[LAK on r²SCAN geometries] amorphous In-Ga-Zn oxide (In:Ga:Zn = 3:1:1), O atom (bonded to 3 In and 1 Ga; 3.92 Å from the defect) at an O vacancy with one H 3.6 Å away (charge -1; as H on metal; the missing O was bonded to 3 In; the metals nearest to the vacant site are Ga at 1.7 Å, In at 1.7 Å, In at 2.3 Å, In at 3.1 Å and In at 3.1 Å) (remark: such values missed their lab check; a learned potential made the glass; it may ionize in a larger cell; metals trap two of the electrons, and in HSE06 such forms are almost never as stable as charge +1): C_Q(¹⁷O) = 1.71 MHz
[r2SCAN meta-GGA] amorphous ternary oxide containing indium and gallium in a mole ratio of 2 to 1, O atom (bonded to 3 In and 1 Ga at 1.82 to 2.47 Å), defect-free, quenched sample 7 (remark: such values missed their lab check; a learned potential made the glass): C_Q(¹⁷O) = -3.43 MHz, quadrupole asymmetry parameter η = 0.73
[LAK on r²SCAN geometries] amorphous In-Ga oxide (In:Ga = 1:2), O atom (bonded to 2 In and 1 Ga; 3.03 Å from the defect) at interstitial H (charge -1; as H on metal; nearest metals Ga at 1.6 Å, In at 2.5 Å, Ga at 2.7 Å, Ga at 2.8 Å and In at 3.5 Å) (remark: such values missed their lab check; a learned potential made the glass; usually not the lowest form at this charge; includes a lasting rearrangement of the glass): C_Q(¹⁷O) = 3.75 MHz
[r2SCAN meta-GGA] non-crystalline In–Ga–Zn oxide with [In]:[Ga]:[Zn] = 2:1:3, O atom (bonded to 1 In and 2 Ga; 2.64 Å from the defect) at interstitial H (charge +1; as a hydroxyl; nearest metals Zn at 2.3 Å, Ga at 2.5 Å, Ga at 2.6 Å, In at 2.6 Å and In at 2.9 Å) (remark: such values missed their lab check; a learned potential made the glass): C_Q(¹⁷O) = 4.28 MHz, quadrupole asymmetry parameter η = 0.24
[LAK on r²SCAN geometries] amorphous ternary oxide containing gallium and zinc in a mole ratio of 5 to 1, O atom (bonded to 1 Ga and 2 Zn; 2.79 Å from the defect) at an O vacancy holding one H (charge -1; as H on metal; the missing O was bonded to 3 Ga; nearest metals Ga at 1.6 Å, Ga at 2.1 Å, Ga at 2.2 Å, Zn at 3.2 Å and Ga at 3.6 Å) (remark: such values missed their lab check; a learned potential made the glass; metals trap two of the electrons): C_Q(¹⁷O) = 4.55 MHz
[LAK on r²SCAN geometries] amorphous Ga-Zn oxide (Ga:Zn = 2:1), O atom (bonded to 2 Ga and 1 Zn; 2.76 Å from the defect) (the higher in coupling of 2 such) at an O vacancy with one H 3.6 Å away (charge -1; as H on metal; the missing O was bonded to 2 Ga and 1 Zn; the metals nearest to the vacant site are Ga at 1.5 Å, Ga at 1.6 Å, Zn at 2.1 Å, Ga at 3.2 Å and Ga at 3.2 Å) (remark: such values missed their lab check; a learned potential made the glass; metals trap two of the electrons; includes a lasting rearrangement of the glass): C_Q(¹⁷O) = 5.54 MHz
[r2SCAN meta-GGA] non-crystalline In–Ga–Zn oxide with [In]:[Ga]:[Zn] = 2:3:1, O atom (bonded to 1 In and 2 Ga; to 2 In and 2 Ga without the defect; 2.67 Å from the defect) at interstitial H (charge +1; as a hydroxyl; nearest metals Ga at 2.5 Å, In at 2.6 Å, Zn at 2.7 Å, In at 2.8 Å and Ga at 2.8 Å) (remark: such values missed their lab check; a learned potential made the glass): C_Q(¹⁷O) = 5.06 MHz, quadrupole asymmetry parameter η = 0.38
[r2SCAN meta-GGA] non-crystalline In–Ga–Zn oxide with [In]:[Ga]:[Zn] = 10:1:1, O atom (bonded to 2 In and 1 Zn; 2.78 Å from the defect) at an O vacancy holding two H (charge 0; as two H on metals; the missing O was bonded to 2 Ga and 1 Zn; nearest metals Ga at 1.6 Å, Ga at 2.1 Å, Zn at 2.1 Å, Ga at 3.2 Å and In at 3.5 Å) (remark: such values missed their lab check; a learned potential made the glass; includes a lasting rearrangement of the glass): C_Q(¹⁷O) = 2.59 MHz, quadrupole asymmetry parameter η = 0.64